First-principles data

## BiThTe in P4/nmm
GGA-PBEsol results
electrical resistivity due to phonon scattering at 300 K along the least resistive direction: 11.14 μΩ-cm
electrical resistivity anisotropy ratio (max/min): 14.26
electron-phonon resistivity at 77 K in the Ziman approximation: 3.46 μΩ-cm
temperature coefficient of the phonon-limited resistivity at 300 K: 0.34 % per K
Drude scattering time τ at 300 K: 15.6 fs
Drude plasma frequency ω_p from PBEsol: 4.41 eV

## tetragonal Zn4PTe2I in I-4
r²SCAN results
net magnetization: 0.00 μB/atom

## cubic Na3HO in Pm-3m
the Bethe-Salpeter equation (on r2SCAN's bands) results
BSE binding energy of the lowest singlet exciton: 0.844 eV
energy of the first bright exciton relative to the lowest singlet exciton: 0.000 meV
total oscillator strength f_tot of the first bright exciton: 8.04 per nm³
oscillator strength of the first bright exciton along its strongest polarization direction: 8.0 per nm³
exciton singlet–triplet splitting: 196.9 meV

## tetragonal YAgSn2 in P4/mmm
r²SCAN results
average volume per atom: 23.5 Å³ per atom

## L21 YPd2In
r2SCAN with the coupling to phonons results
Sommerfeld constant γ from r2SCAN: 7.29 mJ/(mol K²)

## cubic LiMg2Pt in Fm-3m
isotropic Eliashberg theory in PBEsol results
T_c (isotropic Migdal–Eliashberg): 0.0 K

## monoclinic NaDyTi2O6 in P2_1/m
HSE results
remark: 4f levels left out
calculated minimum direct energy gap: 4.11 eV

## tetragonal LiPdH in P4/mmm
r²SCAN results
average volume per atom: 10.0 Å³ per atom

## La3HoO4Te2 in P4mm
r²SCAN results
mass per unit volume: 6.96 g/cm^3
energy relative to competing phases: 20 meV/atom

## tetragonal SrRh3As in P4mm
GGA-PBEsol results
ω_ln: 13.0 meV
intrinsic London penetration depth: 78 nm
clean-limit coherence length: 382 nm
product λ⟨ω²⟩ of EPC constant and mean square phonon frequency: 112 meV²

## cubic La2Yb2Sb3 in I2_13, pair: La Yb
a learned potential results
lowest antisite-pair formation energy from a machine-learning interatomic potential: -0.29 eV
ML-potential energy of the most stable other small-cell ordering relative to this one: -28 meV/atom

## orthorhombic TlIn3I2Br2 in Pmm2
r2SCAN+rVV10 results
net magnetization: 0.00 μB/atom

## CuGaGe2P4 in I-42m
HSE results
calculated E_gap: 0.70 eV

## monoclinic Cs2KBiBr6 in P2_1/c
r2SCAN+rVV10 results
average volume per atom: 39.5 Å³ per atom

## rhombohedral Y4SnGe3O14 in R-3m
r²SCAN results
r2SCAN electronic dielectric constant: 4.07

## rhombohedral Cs2TlAsBr6 in R-3
r2SCAN+rVV10 results
calculated minimum direct energy gap: 1.16 eV